First-principles data

Compound; Symmetry; Case; Theory; Calculated energy gap [eV]
BiSbI5Br; -; ultrathin sheet; DFT (PBE); 2.33
HfZrO4; Pban; -; B3LYP; 6.19